Calculated properties

trigonal ordered Cd0.5Zn0.5Se in P3m1 by PBEsol+D3 → harmonic mean of the directional hole effective masses 0.210 m₀, polycrystalline shear modulus in the Voigt-Reuss-Hill approximation 16.68 GPa, Young's modulus (Voigt–Reuss–Hill average) 46.02 GPa, c11 83.24 GPa, c12 51.98 GPa
SnGeHf2O8 in Cmm2 by optB88-vdW → harmonic mean of the directional hole effective masses 1.942 m₀